| Compound | System | Theory | Remark | Computed gap of the thin slab with its surface states (before the step) [eV] | Highest occupied level of the slab (before the step, relative to vacuum) [eV] | Lowest unoccupied level of the slab (before the step, relative to vacuum) [eV] | Computed gap of the thin slab with its surface states (at the transition state) [eV] | Computed gap of the thin slab with its surface states (after the step, with any gaseous product gone) [eV] | Highest occupied level of the slab (after the step, with any gaseous product gone, relative to vacuum) [eV] |
|---|---|---|---|---|---|---|---|---|---|
| amorphous SiO2 with 4.1 OH per nm² | reaction (O)2Si(SiCl3)Cl* + H2O → (O)2Si(SiCl3)(OH)* + HCl (co-reactant's ligand exchange; following O-H* + Si2Cl6 → O-Si(SiCl3)Cl2* + HCl and then O-H* + O-Si(SiCl3)Cl2* → (O)2Si(SiCl3)Cl* + HCl; the grafted Si is bonded to two O of the surface; SiCl3 = trichlorosilyl), 1.45 nm² cell | HSE06-D3(BJ)//r²SCAN+rVV10 | one patch of a glass that a learned potential made | 6.47 | -8.29 | -1.82 | 5.61 | 6.30 | -8.26 |